formula, system, functional, result
second intermediate of Si-O bond breaking in the aqueous etching of SiO₂ by H₃PO₄ (modeled with the SiF₃-OSi(OH)₃ cluster), "4 further explicit waters, etchant at 1 mol/L, associative path; at this point: adduct", B3LYP-D4/C-PCM, length of the Si–O bond to the leaving group 1.715 angstrom
the fourth transition state in the aqueous cleavage of the Si-O bond of Si(OH)2F-OH by water (helped by H3PO4), "3 further explicit waters, etchant at 1 mol/L, associative path; at this point: Si-O breaks", B3LYP-D4/C-PCM, length of the Si–O bond to the leaving group 2.228 angstrom; magnitude of the imaginary wavenumber 139 1/cm
the second intermediate in the aqueous cleavage of the Si-O bond of Si(OH)3-OSO2OH (a cluster model of SiO2 in sulfuric acid) by H3PO4 with H3O⁺, "3 further explicit waters, etchant at 1 mol/L, its parts already together, associative path; at this point: adduct", B3LYP-D4/C-PCM, length of the Si–O bond to the leaving group 1.950 angstrom
TS1 for Si–O bond cleavage in Si(OSiH₃)(OH)₂-OSiH₃ (SiO₂ cluster model) by aqueous HF₂⁻, "1 further explicit water, etchant at 1 mol/L, associative path; at this point: Si-F forms", B3LYP-D4/C-PCM, length of the Si–O bond to the leaving group 1.648 angstrom; magnitude of the imaginary wavenumber 103 1/cm; forming Si–F bond distance 2.081 angstrom; entering group–reaction centre–leaving group angle 83 degrees